Calculated properties

[MACE-MPA-0 (machine-learned potential)] TiRu2Ge [Fm-3m] (remark: without LO-TO splitting): highest-frequency Γ mode without LO–TO splitting = 258 cm-1
[r²SCAN] Al5PBi2Sb2 [R3m]: average volume per atom = 29 Å³ per atom
[rVV10] SnGe3Se3Te [Pm]: average volume per atom = 28 Å³ per atom
[B3LYP] In2Ga4PAs5 [Pmm2], ε_[001] = -3.6%, uniaxial (remark: without LO-TO splitting): highest-frequency Γ mode without LO–TO splitting = 345 cm-1
[r²SCAN] Al3As2Sb [I-4m2], -4.5% biaxial strain in (001), no Poisson relaxation: strain energy E_s = 54.22 meV per atom, mean in-plane normal stress in the tension-positive convention = -8.495 GPa
[r2SCAN+SOC] VNb2C2 [Immm]: enthalpy of formation = -0.6 eV atom⁻¹
[r²SCAN] FeCoSn4 [I422]: electronic density of states near the Fermi level (within about 0.4 eV) = 0.530 states/eV per atom, spin polarization near the Fermi level = -22.79 %, highest Gamma-point phonon wavenumber of the calculated cell = 198.6 cm-1, maximum spin magnetic moment on a single atom = 2.479 μ_B, FeSn2–CoSn2 mixing energy (I4/mcm endmembers as reference) = 9.605 meV per atom
[r2SCAN+rVV10] Cd3Hg3Se2Te3S [Cm]: average volume per atom = 31 Å³ per atom
[r²SCAN] Zn3In3AsP2Te3 [Cm]: electron band mass = 0.07 m0
[PBEsol] ZnGa2STe2Se [P1], +1.6% biaxial strain in (100), no Poisson relaxation: strain energy E_s = 3.802 meV per atom, mean in-plane normal stress in the tension-positive convention = 1.415 GPa
[r²SCAN] Fr3CsBr4Cl4 [Amm2]: enthalpy of formation = -1.6 eV atom⁻¹
[SevenNet-0 (machine-learned potential)] Sc2CuO4 [P4/ncc] (remark: not the ground state): B_0 = 137 GPa
[LDA] Hg2SSe [P-4m2] (remark: without LO-TO splitting): highest-frequency Γ mode without LO–TO splitting = 263 cm-1
[PBEsol] SrAl4S7 [C2/c], +2% [010] uniaxial strain, lateral dimensions fixed (remark: without LO-TO splitting): highest-frequency Γ mode without LO–TO splitting = 511 cm-1
[AM05] Sc3GaN4 [Pmmn]: theoretical bandgap energy = 0.4 eV
[SevenNet-0 (machine-learned potential)] Re2CoSn3 [Cmmm]: lowest optical-branch frequency at the BZ center (negative for an imaginary mode) = -60.82 cm-1